Relaxed structures from a DFT study of these cases:
- the etch step (*Ge)GeCl3 + Cl(g) → *Ge• + GeCl4(g) (Cl• breaking the last Ge-Ge back bond; once the site has reacted with 2 HCl) on Ge(111), with one H on each top Ge atom
- the etch step Cl(g) → Cl (on its neighbour Ge), with the surface's Ge-Ge parted (the first reaction of Cl• near the Ge-Ge back bond of (*Ge)GeCl3; once the site has reacted with 2 HCl) on Ge(111), with one H on each top Ge atom

They can include metastable forms and reference structures, such as a clean host or a free molecule. Learned potentials proposed many of the starting structures, and made any amorphous part.

A slab (Cl3Ge54H19), relaxed in r2SCAN+rVV10 with the first 27 atoms held:
76
Lattice="11.9997 0 0 -5.9999 10.3921 0 0 0 25" pbc="T T F"
H 0 0 6
H 4 0 6
H 8 0 6
H -2 3.464 6
H 2 3.464 6
H 6 3.464 6
H -4 6.928 6
H 0 6.928 6
H 4 6.928 6
Ge 0 0 7.541
Ge 4 0 7.541
Ge 8 0 7.541
Ge -2 3.464 7.541
Ge 2 3.464 7.541
Ge 6 3.464 7.541
Ge -4 6.928 7.541
Ge 0 6.928 7.541
Ge 4 6.928 7.541
Ge 0 2.309 8.358
Ge 4 2.309 8.358
Ge 8 2.309 8.358
Ge -2 5.773 8.358
Ge 2 5.773 8.358
Ge 6 5.773 8.358
Ge -4 9.237 8.358
Ge 0 9.237 8.358
Ge 4 9.237 8.358
Ge -0.004 2.301 10.791
Ge 8.007 2.3 10.791
Ge 4.002 2.37 10.832
Ge -1.999 5.752 10.795
Ge 1.995 5.777 10.816
Ge 6.009 5.779 10.816
Ge -3.97 9.243 10.761
Ge -0.022 9.238 10.762
Ge 4.002 9.226 10.793
Ge 5.992 1.149 11.561
Ge 10.003 1.137 11.617
Ge 2.014 1.153 11.562
Ge 0.003 4.602 11.63
Ge 8.002 4.601 11.63
Ge -1.997 8.062 11.59
Ge 1.966 8.098 11.569
Ge 6.044 8.101 11.566
Ge 4.003 4.703 11.783
Ge 1.998 1.065 13.972
Ge 6.008 1.066 13.97
Ge -1.998 8.03 14.018
Ge 1.881 8.074 13.984
Ge 6.126 8.07 13.98
Ge 10.003 1.099 14.059
Ge 0 4.57 14.075
Ge 8.008 4.568 14.075
H 4.89 7.239 14.331
Ge 4.005 4.476 14.355
H 3.115 7.25 14.352
Ge -3.957 6.883 14.838
Ge -0.036 6.885 14.838
Ge -1.996 10.339 14.787
Ge 1.994 10.341 14.822
Ge 6.012 10.337 14.823
Ge 1.925 3.303 14.886
Ge 6.084 3.301 14.885
Ge 10.006 3.405 14.852
H -1.993 10.372 16.326
H 1.801 3.088 16.397
H 6.214 3.083 16.394
H 10.008 3.409 16.391
H -3.938 6.952 16.37
H -0.052 6.955 16.37
H -5.902 10.377 16.356
H 1.913 10.378 16.355
Ge 4.005 5.993 16.505
Cl 4.017 8.156 16.87
Cl 5.718 5.44 17.735
Cl 2.287 5.454 17.732

A slab (Cl3Ge54H19), relaxed in r2SCAN+rVV10 with the first 27 atoms held:
76
Lattice="11.9997 0 0 -5.9999 10.3921 0 0 0 25" pbc="T T F"
H 0 0 6
H 4 0 6
H 8 0 6
H -2 3.464 6
H 2 3.464 6
H 6 3.464 6
H -4 6.928 6
H 0 6.928 6
H 4 6.928 6
Ge 0 0 7.541
Ge 4 0 7.541
Ge 8 0 7.541
Ge -2 3.464 7.541
Ge 2 3.464 7.541
Ge 6 3.464 7.541
Ge -4 6.928 7.541
Ge 0 6.928 7.541
Ge 4 6.928 7.541
Ge 0 2.309 8.358
Ge 4 2.309 8.358
Ge 8 2.309 8.358
Ge -2 5.773 8.358
Ge 2 5.773 8.358
Ge 6 5.773 8.358
Ge -4 9.237 8.358
Ge 0 9.237 8.358
Ge 4 9.237 8.358
Ge -0.007 2.307 10.794
Ge 8.004 2.295 10.789
Ge 4.011 2.367 10.837
Ge -1.995 5.756 10.788
Ge 1.999 5.771 10.823
Ge 6.011 5.787 10.81
Ge -0.007 9.224 10.774
Ge 3.998 9.224 10.795
Ge -3.975 9.264 10.751
Ge 6.048 8.113 11.547
Ge 5.997 1.136 11.574
Ge 10 1.136 11.613
Ge 2.012 1.168 11.573
Ge 0.003 4.606 11.64
Ge 8.006 4.603 11.6
Ge -2.014 8.072 11.561
Ge 1.982 8.08 11.621
Ge 4.014 4.701 11.782
Ge 6.01 1.035 13.989
Ge 1.984 1.084 13.988
Ge 8.011 4.565 14.031
Ge -2.077 8.041 13.974
Ge 6.067 8.072 13.954
Ge 9.992 1.101 14.054
Ge -0.009 4.586 14.089
Ge 1.846 8.053 14.056
H 4.794 7.278 14.243
Ge 4.035 4.445 14.351
H 3.031 7.212 14.548
Ge 9.997 3.407 14.842
Ge -0.138 6.909 14.826
Ge 7.975 6.872 14.81
Ge -2.019 10.333 14.787
Ge 5.997 10.338 14.811
Ge 1.928 3.324 14.904
Ge 6.118 3.281 14.859
Ge 2.002 10.328 14.851
H 7.995 6.917 16.346
H -0.299 7.018 16.343
H -2.013 10.336 16.327
H -5.928 10.372 16.345
H 6.309 3.129 16.368
H 1.841 3.15 16.427
H 9.973 3.415 16.382
H 1.957 10.375 16.387
Ge 3.964 5.831 16.555
Cl 4.69 7.835 17.029
Cl 1.951 5.93 17.377
Cl 4.961 4.649 18.086

A slab (Cl3Ge54H19), relaxed in r2SCAN+rVV10 with the first 27 atoms held:
76
Lattice="11.9997 0 0 -5.9999 10.3921 0 0 0 27.5" pbc="T T F"
H 0 0 6
H 4 0 6
H 8 0 6
H -2 3.464 6
H 2 3.464 6
H 6 3.464 6
H -4 6.928 6
H 0 6.928 6
H 4 6.928 6
Ge 0 0 7.541
Ge 4 0 7.541
Ge 8 0 7.541
Ge -2 3.464 7.541
Ge 2 3.464 7.541
Ge 6 3.464 7.541
Ge -4 6.928 7.541
Ge 0 6.928 7.541
Ge 4 6.928 7.541
Ge 0 2.309 8.358
Ge 4 2.309 8.358
Ge 8 2.309 8.358
Ge -2 5.773 8.358
Ge 2 5.773 8.358
Ge 6 5.773 8.358
Ge -4 9.237 8.358
Ge 0 9.237 8.358
Ge 4 9.237 8.358
Ge -0.004 2.3 10.792
Ge 8.007 2.299 10.792
Ge 4.003 2.37 10.832
Ge -1.999 5.751 10.795
Ge 1.994 5.776 10.817
Ge 6.01 5.779 10.816
Ge -3.97 9.243 10.761
Ge -0.022 9.238 10.763
Ge 4.003 9.226 10.794
Ge 5.992 1.149 11.561
Ge 10.003 1.136 11.618
Ge 2.014 1.153 11.563
Ge 0.003 4.601 11.63
Ge 8.002 4.601 11.63
Ge -1.997 8.062 11.589
Ge 1.967 8.097 11.57
Ge 6.045 8.101 11.566
Ge 4.004 4.703 11.782
Ge 1.998 1.065 13.973
Ge 6.008 1.063 13.971
Ge -1.999 8.029 14.017
Ge 1.879 8.073 13.985
Ge 6.127 8.071 13.98
Ge 10.003 1.098 14.06
Ge 0 4.57 14.075
Ge 8.009 4.567 14.075
H 4.889 7.243 14.329
Ge 4.006 4.473 14.354
H 3.113 7.249 14.354
Ge -3.958 6.882 14.838
Ge -0.038 6.884 14.839
Ge -1.996 10.337 14.788
Ge 1.994 10.34 14.823
Ge 6.012 10.338 14.825
Ge 1.925 3.303 14.886
Ge 6.085 3.299 14.884
Ge 10.006 3.404 14.852
H -1.993 10.37 16.328
H 1.8 3.09 16.396
H 6.215 3.083 16.394
H 10.009 3.408 16.392
H -3.938 6.952 16.371
H -0.054 6.954 16.371
H -5.901 10.377 16.357
H 1.914 10.378 16.356
Ge 4.005 5.994 16.503
Cl 4.021 8.156 16.871
Cl 5.716 5.44 17.734
Cl 2.286 5.455 17.729

A slab (Cl4Ge54H19), relaxed in r2SCAN+rVV10 with the first 27 atoms held:
77
Lattice="11.9997 0 0 -5.9999 10.3921 0 0 0 27.5" pbc="T T F"
H 0 0 6
H 4 0 6
H 8 0 6
H -2 3.464 6
H 2 3.464 6
H 6 3.464 6
H -4 6.928 6
H 0 6.928 6
H 4 6.928 6
Ge 0 0 7.541
Ge 4 0 7.541
Ge 8 0 7.541
Ge -2 3.464 7.541
Ge 2 3.464 7.541
Ge 6 3.464 7.541
Ge -4 6.928 7.541
Ge 0 6.928 7.541
Ge 4 6.928 7.541
Ge 0 2.309 8.358
Ge 4 2.309 8.358
Ge 8 2.309 8.358
Ge -2 5.773 8.358
Ge 2 5.773 8.358
Ge 6 5.773 8.358
Ge -4 9.237 8.358
Ge 0 9.237 8.358
Ge 4 9.237 8.358
Ge 0.021 2.303 10.759
Ge 8.014 2.296 10.788
Ge -2.007 5.77 10.778
Ge 2.001 5.801 10.825
Ge 6.006 5.782 10.814
Ge -3.985 9.234 10.764
Ge 4.013 9.228 10.791
Ge 0.004 9.25 10.779
Ge 4.032 2.353 10.854
Ge 10.013 1.148 11.595
Ge 2.004 1.152 11.56
Ge -0.015 4.604 11.573
Ge 7.998 4.605 11.606
Ge -1.99 8.086 11.571
Ge 6.029 8.094 11.616
Ge 6.027 1.139 11.667
Ge 1.98 8.125 11.661
Ge 3.994 4.697 11.779
Ge 1.928 1.031 13.958
Ge 9.866 1.01 13.992
Ge -0.045 4.523 13.977
Ge 8.021 4.579 14.034
Ge 6.115 8.046 14.045
Ge -1.976 8.058 13.981
Ge 6.019 1.049 14.127
Ge 1.901 8.022 14.113
Ge 3.977 4.388 14.332
H 4.904 7.196 14.446
H 3.142 7.202 14.472
Ge 1.849 3.275 14.832
Ge 9.962 3.325 14.787
Ge -0.099 6.809 14.825
Ge -3.908 6.89 14.809
Ge -2.081 10.348 14.826
Ge 5.906 10.341 14.797
Ge 6.106 3.335 14.898
Ge 1.716 10.146 15.336
H 9.995 3.376 16.326
H -0.276 6.693 16.335
H -3.739 6.932 16.329
H -2.295 10.364 16.34
H 5.975 10.39 16.333
H 8.665 0.29 16.414
H 1.663 3.21 16.352
H 6.269 3.316 16.422
Ge 3.971 5.537 16.606
Cl 0.278 9.446 16.991
Cl 5.731 6.581 17.314
Cl 2.376 6.786 17.343
Cl 3.904 3.809 17.927

A slab (Cl4Ge54H19), relaxed in r2SCAN+rVV10 with the first 27 atoms held:
77
Lattice="11.9997 0 0 -5.9999 10.3921 0 0 0 27.5" pbc="T T F"
H 0 0 6
H 4 0 6
H 8 0 6
H -2 3.464 6
H 2 3.464 6
H 6 3.464 6
H -4 6.928 6
H 0 6.928 6
H 4 6.928 6
Ge 0 0 7.541
Ge 4 0 7.541
Ge 8 0 7.541
Ge -2 3.464 7.541
Ge 2 3.464 7.541
Ge 6 3.464 7.541
Ge -4 6.928 7.541
Ge 0 6.928 7.541
Ge 4 6.928 7.541
Ge 0 2.309 8.358
Ge 4 2.309 8.358
Ge 8 2.309 8.358
Ge -2 5.773 8.358
Ge 2 5.773 8.358
Ge 6 5.773 8.358
Ge -4 9.237 8.358
Ge 0 9.237 8.358
Ge 4 9.237 8.358
Ge 0.024 2.295 10.795
Ge 8.009 2.296 10.796
Ge 4.016 2.455 10.802
Ge -1.986 5.748 10.786
Ge 2.143 5.7 10.793
Ge 5.896 5.702 10.793
Ge -3.988 9.243 10.782
Ge 0.015 9.247 10.782
Ge 4.015 9.215 10.793
Ge 10.001 1.146 11.625
Ge 2.046 1.183 11.609
Ge 5.957 1.185 11.604
Ge 0.048 4.638 11.579
Ge 7.957 4.635 11.577
Ge 1.98 8.044 11.577
Ge 6.017 8.045 11.581
Ge -1.997 8.075 11.58
Ge 4.001 4.635 12.071
Ge 6.011 1.119 14.046
Ge 0.02 4.631 14.01
Ge 8.003 4.632 14.008
Ge -1.989 8.069 14.005
Ge 1.935 8.052 14
Ge 6.084 8.056 14.007
Ge 2.009 1.12 14.054
Ge 10.012 1.126 14.062
H 3.123 7.208 14.467
H 4.893 7.221 14.483
Ge -1.993 3.464 14.798
Ge -3.952 6.924 14.827
Ge -0.032 6.924 14.829
Ge 2.007 10.341 14.826
Ge 6.008 10.342 14.831
Ge -1.992 10.354 14.843
Ge 1.774 3.326 15.091
Ge 6.246 3.325 15.091
Ge 4.01 4.02 15.871
H -1.992 3.5 16.337
H -3.945 6.922 16.365
H -0.036 6.925 16.366
H -1.987 10.252 16.372
H -5.962 10.356 16.367
H 1.971 10.353 16.363
H 1.156 3.033 16.475
H 6.866 3.023 16.472
Cl 3.992 7.986 17.151
Cl 4.012 2.547 17.54
Ge 4.006 5.854 17.557
Cl 2.26 5.573 18.784
Cl 5.765 5.591 18.769

A slab (Ge53H19), relaxed in r2SCAN+rVV10 with the first 27 atoms held:
72
Lattice="11.9997 0 0 -5.9999 10.3921 0 0 0 27.5" pbc="T T F"
H 0 0 6
H 4 0 6
H 8 0 6
H -2 3.464 6
H 2 3.464 6
H 6 3.464 6
H -4 6.928 6
H 0 6.928 6
H 4 6.928 6
Ge 0 0 7.541
Ge 4 0 7.541
Ge 8 0 7.541
Ge -2 3.464 7.541
Ge 2 3.464 7.541
Ge 6 3.464 7.541
Ge -4 6.928 7.541
Ge 0 6.928 7.541
Ge 4 6.928 7.541
Ge 0 2.309 8.358
Ge 4 2.309 8.358
Ge 8 2.309 8.358
Ge -2 5.773 8.358
Ge 2 5.773 8.358
Ge 6 5.773 8.358
Ge -4 9.237 8.358
Ge 0 9.237 8.358
Ge 4 9.237 8.358
Ge -0.005 2.311 10.795
Ge 3.998 2.313 10.798
Ge 8.002 2.308 10.793
Ge -2 5.768 10.792
Ge 2.013 5.761 10.797
Ge 5.99 5.755 10.79
Ge -3.993 9.24 10.788
Ge 0.01 9.233 10.789
Ge 4.008 9.228 10.797
Ge 9.998 1.146 11.613
Ge 1.994 1.161 11.62
Ge 5.994 1.158 11.609
Ge 0.001 4.622 11.614
Ge 7.997 4.618 11.618
Ge -1.996 8.085 11.602
Ge 2.004 8.074 11.615
Ge 6.013 8.069 11.603
Ge 3.998 4.626 11.686
Ge 5.983 1.181 14.04
Ge 6.073 8.032 14.031
Ge -1.989 8.089 14.033
Ge 1.916 8.119 14.046
Ge 9.994 1.128 14.051
Ge 1.986 1.154 14.055
Ge 0.002 4.608 14.053
Ge 8.007 4.59 14.057
Ge 4.004 4.772 14.128
H 4.922 7.059 14.481
H 3.13 7.383 14.619
Ge 3.992 0.01 14.826
Ge 7.964 0.024 14.834
Ge 10.009 3.438 14.834
Ge 2.023 3.499 14.842
Ge 5.956 3.5 14.829
Ge -3.945 6.91 14.823
Ge -0.031 6.923 14.83
Ge 5.979 10.347 14.839
H 7.968 0.025 16.375
H 6.026 3.438 16.369
H 10.01 3.437 16.376
H 1.956 3.451 16.383
H -3.942 6.927 16.364
H -0.04 6.933 16.371
H -2 10.386 16.368
H 5.986 10.357 16.381
